WPbLi₂O₆ (P4/m, tetragonal) by WC -> calculated min. direct gap 0.232 eV